Calculated properties

## He–Sc pair (neutral atoms, isolated), lowest state found, E(AB) − E(A) − E(B)
scalar-relativistic MP2 results
remark: not checked against measurements
interaction energy (3.25 Å apart): 0.073 eV
interaction energy (3.5 Å apart): 0.041 eV

## gas-phase Pt(CO)3(PH3) fragmentation yielding Pt(CO)2(PH3) and CO
B2GP-PLYP-D3(BJ)//ωB97X-D3(BJ) results
remark: not checked against measurements
bond dissociation energy at 0 K: 0.83 eV

## an isolated pair of neutral B and Rh atoms, lowest electronic state found, head-on collision, by centre-of-mass energy
scalar-relativistic r2SCAN results
remark: not checked against measurements
distance of closest approach (at 1 eV): 1.259 Å
distance of closest approach (at 3 eV): 1.218 Å
distance of closest approach (at 10 eV): 1.120 Å
distance of closest approach (at 30 eV): 0.976 Å
distance of closest approach (at 100 eV): 0.781 Å
distance of closest approach (at 300 eV): 0.581 Å

## reduced-density amorphous InGaZnO4 (ρ = 4.75 g cm⁻³), In atom (with a share of the trapped electrons; neighbours O at 2.15, 2.17, 2.19 and 2.58 Å; nearest metal Ga at 2.65 Å; 1.97 Å from the defect) at an O vacancy holding one H (charge -1; as H on metal; the missing O was bonded to 2 In and 1 Ga; nearest metals Ga at 1.9 Å, In at 2.0 Å, In at 2.2 Å, Zn at 3.3 Å and Zn at 3.4 Å)
LAK on r2SCAN geometries results
remark: such values missed their lab check, which had only other elements; a learned potential made the glass; the structure isn't a minimum in HSE06; metals trap two of the electrons, and in HSE06 such forms are almost never as stable as charge +1; the sign means little, as η is near 1
quadrupole coupling C_Q of ¹¹⁵In: -253 MHz
field-gradient asymmetry η: 0.90

## lone Ti adatom on the Ru(0001)-(1×1)-H surface with H at the fcc sites
rev-vdW-DF2 results
remark: the same calculation in r2SCAN+rVV10 missed its lab check on barriers; it has partly or wholly broken a bond of the surface
hopping diffusion barrier in the easiest direction: 0.580 eV

## wurtzite AlN (P63mc), vacancy of Al, net spin 2 μB at charge -1 and 1 μB at charge -2
HSE results
remark: the carrier changes its orbital on the way; such barriers missed their lab check, and real ones can be far lower
Marcus capture barrier (electron capture at charge -1): 2.35 eV
Marcus capture barrier (hole capture at charge -2): 1.09 eV

## Cu2O(100) with 5.6 bridging OH per 100 Å² (model for the native oxide on copper), reaction RuCp2 → Ru(C5H5)* + C5H5* (RuCp2 = bis(cyclopentadienyl)ruthenium), 1.43 nm² supercell
r2SCAN+rVV10 results
remark: this method missed its lab check on barriers
activation barrier (from the adsorbed state): 2.68 eV
transition-state energy (relative to the separated reactants): 1.78 eV

## α-cristobalite SiO2(101) with 4.9 single Si-OH groups per nm², reaction Hf-O-H* + Ti(OMe)4 → Hf-O-Ti(OMe)3* + MeOH (next cycle's ligand exchange; following O-H* + HfCl4 → O-HfCl3* + HCl and then O-HfCl3* + H2O → O-HfCl2(OH)* + HCl and then O-HfCl2(OH)* + H2O → O-HfCl(OH)2* + HCl and then O-HfCl(OH)2* + H2O → O-Hf(OH)3* + HCl; the grafted Hf is bonded to one O and one OH of the surface), 1.63 nm² surface cell
HSE06-D3(BJ)//r2SCAN+rVV10 results
remark: not checked against measurements
adsorption energy before reaction (negative if bound): -2.00 eV
reaction energy (from the separated reactants to the separated products): -0.90 eV
reaction energy (from the separated reactants to the adsorbed products, before desorption): -1.91 eV
desorption energy of the gaseous product: 1.01 eV

## Mo(110) with half a monolayer of O adsorbed at three-fold hollows in a (2×1) pattern, N atom (bonded to 2 C and Sn, and to Mo of the surface; one of 2 alike) of intact adsorbed Sn(NMe2)4, at a coverage of 0.89/nm²
RPBE ΔSCF on r2SCAN+rVV10 geometries results
remark: not checked against measurements
core-level N 1s binding-energy shift (relative to N bonded to 2 C and Sn in gaseous Sn(NMe2)4, after adding the adsorbate-free surface's work function): 0.04 eV

## near-interfacial V_O in an amorphous Al2O3/InGaZn4O7 bilayer, both layers amorphous, 1.4 Å into the amorphous InGaZn4O7 from interface 2, total charge 0, reaction: the O vacancy + H2 → 2 H on its cations
r²SCAN results
remark: one path at one site in one model; the reactants have a lower arrangement; not checked against measurements
energy of the initial state relative to the neutral site alone and H2 in the gas: 0.89 eV

## H2O2-mediated Si–Si oxidation in water at the Si(OH)F-Si edge unit of a Si(100) cluster model (ten-atom Si cage, dangling bonds saturated with hydrogen), 3 additional explicit water molecules, 1 M etchant, stepwise oxidation
PBE0-D3(BJ)/SMD//B3LYP-D4 results
remark: this method missed its lab check; in ωB97M-V/SMD it lies below a neighboring minimum, so is no barrier from that side
Gibbs energy of the first transition state relative to the separated reactants (Si-O forms and H transfer, 25 °C): 45.2 kJ/mol

## ditungsten carbide (W2C) (P-31m), tungsten diffusion via vacancies, self-diffusion, X-rich limits taken at the pure elements or where vacancies form spontaneously, without other compounds of the system
r²SCAN results
remark: this method missed its lab check; diffusion in real samples may be far faster
activation energy of diffusion with equilibrium vacancies (W-rich): 4.10 eV
activation energy of diffusion with equilibrium vacancies (C-rich): 4.06 eV

## gas-phase dissociative ionization e⁻ + tBuCOOH → (CH3)3CCO2 + H⁺ + 2 e⁻, parent molecule: pivalic acid
PBE0-D3(BJ)//ωB97X-D3(BJ) results
thermochemical threshold energy at 0 K: 18.03 eV

## CHNH* dissociation into CH* and NH* on W(110)
rev-vdW-DF2 results
remark: not checked against measurements
reaction energy (each species adsorbed separately): -1.36 eV

## B-tantalum pentoxide (C2/c), boron dopant on a tantalum site, under the most favourable growth conditions for the dopant, Δμ_B = -5.1 eV and Δμ_Ta = -8.07 eV relative to the elemental phases
r2SCAN with HSE06 band edges results
remark: not checked against measurements
formation energy with Fermi level in mid gap: 2.33 eV

## CHCC adsorbed at the (011) face of IrSi with Si termination (axis convention b < a < c)
RPBE//rev-vdW-DF2 results
remark: the same calculation in rev-vdW-DF2 missed its lab check
formation energy (against CH4(g) and H2(g)): 6.23 eV

## atomic N adsorbed on 4H-SiC(0001), with one OH on each top Si atom, surface coverage 1.02 /nm²
rev-vdW-DF2//r2SCAN+rVV10 results
remark: not checked against measurements; an idealized termination; at best metastable, as a reacted form is lower in r2SCAN+rVV10
adsorption energy (negative if bound): -0.08 eV
adsorption energy (against half a free N2 molecule): 5.08 eV

## β-Si3N4 (P63/m), Hf on Si's site next to Si on N's site, charge +4, Cs symmetry, local vibrational mode: the 2nd highest of 4 found about its light atoms, mostly of atoms other than the defect's Si, in a phonon gap
r²SCAN results
remark: further local modes may be missing
share of the mode's kinetic energy (on an N 1.75 Å from the defect's Si, the higher in share of 2 such): 0.23
share of the mode's kinetic energy (on a nearby N): 0.21
share of the mode's kinetic energy (on an N 1.75 Å from the defect's Si, the lower in share of 2 such): 0.18
share of the mode's kinetic energy (on an N 1.87 Å from the defect's Si): 0.02
share of the mode's kinetic energy (on the defect's Si): 0.02

## rutile TiO2 with 1 Nd for Ti and 1 interstitial H in 8 formula units, lowest arrangement found, stress-free, space group P1, the ideal rutile cell's axes a ≤ b, single domain at 0 K and fixed strain
r2SCAN+rVV10 with PBEsol's Born charges and ε∞ results
remark: this method missed its lab check; the rutile cell is partly reconstructed; the cell is polar, so this may be a frozen ferroelectric's response; undoped rutile TiO2 comes out much too soft
lowest principal static permittivity: 21.8
middle principal static permittivity: 53.8
highest principal static permittivity: 66.1

## O vacancy plus added NH near the interface between amorphous HfO2 and the amorphous In2O3 beneath it, a-HfO2 side of interface 1, d = 5.4 Å
HSE results
remark: one site in one model; not checked against measurements
binding energy (positive if bound) relative to a free NH radical (charge +1 before and after): 4.54 eV
binding energy (positive if bound) relative to a free NH radical (charge 0 before and after): 6.49 eV

## the reaction Ta(CH3NCH2)* → Ta* + CH3NCH2* on Si-terminated TaSi2(10-12)
rev-vdW-DF2 results
Ta-N distance in the transition state (breaking bond): 3.07 Å
magnitude of the transition state's imaginary frequency (rigid slab): 114 cm-1
net Bader charge on the adsorbate in the transition state: -0.43 e
zero-point correction to the forward barrier: -0.01 eV

## amorphous Ga2O3, reaction Ga-O + H2O → Ga-OH + H-O of one molecule with one Ga-O bond, at one 1.79 Å bond picked for a low product, with the attacked Ga bonded to 4 O, and the leaving O to 2 Ga at an angle of 103° to the bond
r2SCAN+rVV10 results
remark: barely checked against measurements; a learned potential made the glass; other bonds change too; probably about 0.2 eV too low, to judge by coupled cluster on molecules; the search is unsure in glasses with a metal; includes the molecule's move from another atom, where it may react more easily; the attacked bond doesn't fully break
activation barrier (from the molecule's lowest state beside the bond): 0.62 eV

## fluorite-type nickel disilicide, tantalum dopant on a nickel site
RPBE results
remark: not checked against measurements
isotropic principal value of the elastic dipole (positive if it expands the crystal): 12.7 eV

## reaction [Cu(C2H3O2)(H2O)] + C2H3O2⁻ ⇌ [Cu(C2H3O2)2]⁻ + H2O in aqueous solution, ligand, in any protonation state: acetate
ωB97M-V/SMD//B3LYP-D4 with no outer waters results
remark: this method missed its lab check; the method's mean absolute error on like measurements is 8.1 log units
log10 of the binding constant at 25 °C: 5.2
standard Gibbs energy of reaction at 25 °C: -29.6 kJ/mol

## shorted capacitor of wurtzite Al0.67Sc0.33N (0001) on Ti-ended TiN(111) and under Ru(0001), 8 cation planes thick, ordered alloy with zigzag chains of the rarer cation, rock-salt TiN and hcp Ru strained to fit the film, abrupt single-domain model, polarized toward the top interface, planes counted from the interface that the polarization points away from
r2SCAN+rVV10 results
remark: not checked against measurements; the bottom electrode is strained by up to 5.6%
mean cation Bader charge in cation plane 1: 2.15 e
mean cation Bader charge in cation plane 2: 2.23 e
mean cation Bader charge in cation plane 3: 2.23 e
mean cation Bader charge in cation plane 4: 2.22 e
mean cation Bader charge in cation plane 5: 2.23 e
mean cation Bader charge in cation plane 6: 2.23 e

## gaseous VEtCl3, name: trichloro(ethyl)vanadium
ωB97M-V without VV10//ωB97X-D3(BJ) results
dipole moment: 2.37 D

## aqueous conversion of [Bi(NH3)2(H2O)6]³⁺ (dodecahedral, singlet) to [Bi(NH3)2(H2O)5]³⁺ (pentagonal bipyramidal, singlet), balanced with H2O(l)
PBE0-D3(BJ)/SMD//B3LYP-D4 with no outer waters results
remark: not checked against measurements
standard Gibbs energy change at 25 °C: -2.6 kJ/mol

## wurtzite ZnO (P63mc), interstitial O, charge 0
r²SCAN results
Bader charge of O (one atom 4.1 Å from the defect's centre): -1.27 e

## reaction Al(N(CH3)2)* + H* → Al* + HN(CH3)2* on Al-terminated RuAl(100)
rev-vdW-DF2 results
remark: this method missed its lab check
activation barrier from the separately adsorbed reactants: 1.72 eV

## gas-phase reaction V(NtBu)(NMe2)3 → V(NtBu)(NMe2)2 + NMe2
PBE0-D3(BJ) results
remark: not checked against measurements
bond dissociation enthalpy at 298 K: 268.6 kJ/mol
reaction entropy at 298 K and 1 bar: 208 J/(mol K)

## SiI2N(CH3)2 on Si-terminated h-MoSi2(10-11)
rev-vdW-DF2 results
remark: this method missed its lab check
formation energy (against CH4(g), NH3(g), SiH4(g), HI(g) and H2(g)): -1.59 eV

## amorphous Al3O3N with one added In atom, +2 charge state, Fermi level at the middle of the gap, averaged over supercells using the most stable site in each
HSE06 on r2SCAN geometries results
remark: not checked against measurements; a learned potential made the glass
solution energy (against a free In atom): -0.16 eV